Computed values

Task: estimate the rev-vdW-DF2//r²SCAN+rVV10 result for the etch step (*O)3Si(NH2) + HF(g) + H2O(g) → (*O)3SiF + H2O(g) + NH3(g) (HF replacing NH2, with H2O as the proton's relay) on α-cristobalite SiO2(101) surface with 4.9 NH2 groups per nm² (in-plane cell area of 1.63 nm²) (remark: not checked against measurements; the surface is metastable, as it has a lower form).
Answer: co-adsorption energy of the two reactant molecules (negative if bound) -1.28 eV, E_rxn (non-interacting products minus non-interacting reactants) -0.60 eV, reaction energy ΔE at the most favourable site found (isolated reactants to isolated products) -0.75 eV, energy of reaction from infinitely separated reactants to surface-bound products prior to desorption -1.41 eV and ΔE_des for removal of both gas-phase products 0.81 eV